DFT results

We ran PET-OMat-S (machine-learned potential) on Ir6Pt [R-3m] (+1% uniaxial strain along [0001]) and found that its ΔE vs. the undeformed cell is 2.167 meV per atom and its σ (uniaxial, tension positive) is 4.742 GPa.
When ScPb₂NbO₆ [Amm2, no. 38] (-4.5% biaxial strain parallel to (100)) is calculated with PBE, the ΔE vs. the undeformed cell is 33.58 meV per atom and the average of the two in-plane principal stresses (tension taken as positive) is -9.364 GPa.
We ran PET-OMat-S (machine-learned potential) on lithium ferrophosphate [Pnma, no. 62] (+1.6% biaxial strain parallel to (100)) (remark: not the ground state) and found that its ΔE vs. the undeformed cell is 2.536 meV per atom and its average of the two in-plane principal stresses (tension taken as positive) is 2.297 GPa.
When high quartz (silicon dioxide) (-2% [112̄0] uniaxial strain) is calculated with Vashishta (force field), the ΔE vs. the undeformed cell is 1.139 meV per atom and the σ (uniaxial, tension positive) is -1.358 GPa.
We ran MACE-MPA-0 (machine-learned potential) on CoNi4Si10 [C2/m] (-1% biaxial strain in the (001) plane) and found that its ΔE vs. the undeformed cell is 1.901 meV per atom and its average of the two in-plane principal stresses (tension taken as positive) is -2.303 GPa.
When AlOCl [Pmmn] (+1% uniaxial strain along [100]) is calculated with PBE+D3(BJ), the ΔE vs. the undeformed cell is 0.762 meV per atom and the σ (uniaxial, tension positive) is 1.753 GPa.
When SnSi₇C₈ [P3m1, no. 156] (-3% [112̄0] uniaxial strain) is calculated with PBE, the ΔE vs. the undeformed cell is 13.65 meV per atom and the σ (uniaxial, tension positive) is -13.23 GPa.
When defect chalcopyrite cadmium aluminum sulfide (-1% biaxial strain parallel to (110)) is calculated with PET-MAD-S 1.6+D3(BJ) (machine-learned potential), the ΔE vs. the undeformed cell is 1.251 meV per atom and the average of the two in-plane principal stresses (tension taken as positive) is -0.910 GPa.
When Ir₂Au₂Ga₃Al₃ [Pm, no. 6] (-1.6% [001] uniaxial strain) is calculated with PET-MAD-S 1.6 (machine-learned potential), the ΔE vs. the undeformed cell is 2.274 meV per atom and the σ (uniaxial, tension positive) is -2.752 GPa.
We ran PET-OMat-S (machine-learned potential) on rock salt lanthanum monoantimonide [Fm3̄m, no. 225] (+1% biaxial strain parallel to (001)) and found that its ΔE vs. the undeformed cell is 2.732 meV per atom and its average of the two in-plane principal stresses (tension taken as positive) is 1.207 GPa.
When TiTaSiGe [Pmmm, no. 47] (+2% biaxial strain parallel to (001)) is calculated with MACE-MPA-0 (machine-learned potential), the ΔE vs. the undeformed cell is 5.897 meV per atom and the average of the two in-plane principal stresses (tension taken as positive) is 2.932 GPa.
When Ru₅CuAl₆ [Cmmm, no. 65] (uniaxial ε_[001] = -3.6%, ε⊥ = 0) is calculated with PET-OMAD-S (machine-learned potential), the ΔE vs. the undeformed cell is 16.66 meV per atom and the σ (uniaxial, tension positive) is -11.85 GPa.
When Y3ScIn2N6 [Pmmm] (+3% biaxial strain in the (001) plane) is calculated with PET-OMAD-S (machine-learned potential), the ΔE vs. the undeformed cell is 25.66 meV per atom and the average of the two in-plane principal stresses (tension taken as positive) is 9.985 GPa.
When InGaP2 [P3m1] (+1.6% biaxial strain in the (0001) plane) is calculated with PW91, the ΔE vs. the undeformed cell is 5.401 meV per atom and the average of the two in-plane principal stresses (tension taken as positive) is 2.155 GPa.
We ran MACE-MPA-0 (machine-learned potential) on SnGeS₄ [I4̄, no. 82] (+2.4% [100] uniaxial strain) and found that its ΔE vs. the undeformed cell is 0.892 meV per atom and its σ (uniaxial, tension positive) is 0.430 GPa.
We ran PET-MAD-S 1.6 (machine-learned potential) on Sn₃Se₂Te [I4/mmm, no. 139] (-1% biaxial strain parallel to (100)) and found that its ΔE vs. the undeformed cell is 1.559 meV per atom and its average of the two in-plane principal stresses (tension taken as positive) is -0.852 GPa.